## Rh6Pt (C2/m)
r2SCAN meta-GGA results
smallest first-neighbour distance of rhodium: 2.663 Å
maximum first-shell Rh–neighbour separation r_max: 2.734 Å